First-principles data

## trigonal Zn$_{5}$Se$_{4}$S(11-20) slab (space group P3m1, no. 156)
r²SCAN+rVV10 results
ionization potential: 6.04 eV